Simulation summary

Mg$_{3}$MoN$_{4}$ (No. 187) by DD-RSH-CAM with spin-orbit coupling -> theoretical band gap 0.62 eV